ScHfN [P3m1], Hf_Sc^{0}, periodic cell with 27 atoms | optB88-vdW | density of states N(E) averaged over approximately E_F ± 0.4 eV: 0.722 states/eV per atom
In6Ga2As5Sb3 [Cm] | HSE06 | calculated max. energy gap near E_F: 0.278 eV | calculated HOMO-LUMO gap: 0.278 eV
ScHfZn2 [Fm-3m], (110) surface, 9.3-Å-thick slab | r2SCAN+SOC (remark: doubtful: it includes the strain energy of another functional's geometry) | E_surf: 1.64 J m⁻²
Ca2CoNiO2 [I-42m] | PBEsol+DMFT | calculated energy band gap: 0.42 eV
Ag9Cu [P4/m], (101) surface, 6.8-Å-thick slab | rev-vdW-DF2 | calculated energy band gap: 0.00 eV
YAsO [Imm2], (100) surface, 5.9-Å-thick slab | PBEsol (remark: doubtful: the cell's symmetry or starting geometry may have kept it from a lower structure) | E_surf: 1.08 J m⁻²
CsMnInCl6 [P312] | r2SCAN+rVV10 (remark: doubtful: it includes the strain energy of another functional's geometry) | formation enthalpy: -1.76 eV/atom
Al4NPAs2 [Pmm2], As_Al^{0} (next to 1 N), supercell size: 32 atoms, reference: pure elements | MACE-MPA-0 (machine-learned potential) | ΔE_f: 2.12 eV
Ti3Nb3GeSi2 [P-62m] | HISS+SOC | density of states N(E) averaged over approximately E_F ± 0.4 eV: 0.487 states/eV per atom
CaCd3O2S2 [Pmm2] | r2SCAN | formation enthalpy: -1.42 eV/atom
LaLuCu2O5 [Cm] | PBEsol (remark: doubtful: the cell and its end members may not have kept one structure) | E_mix (ref. La2Cu2O5 and Lu2Cu2O5, both C2/m): 12.32 meV per atom
Rb3KAu2Sb2 [Pm], V_K^{0}, periodic cell with 32 atoms | DD-r2SCANH (remark: doubtful: the k-mesh, or the interpolation on it, may be too coarse) | calculated max. energy gap near E_F: 1.419 eV
TiNbGa6 [P4/mmm], V_Nb^{0}, supercell size: 32 atoms, reference: pure elements | AM05 (remark: doubtful: it includes the strain energy of another functional's geometry) | ΔE_f: 1.84 eV
BaPdTe, (110)-oriented slab, thickness t ≈ 11 Å (ordered-cell indices) | LDA | conduction band minimum below the vacuum level: 2.81 eV
TiRh2Al8 [Immm] | r2SCAN | unit cell dimension a: 3.929 Å | b lattice parameter: 7.479 Å | lattice parameter c: 11.45 Å
Y3Zr3TaN8 [R-3m], Hf_Zr, 1 in every 12 substituted | HSE06 | substitutional energy: -0.03 eV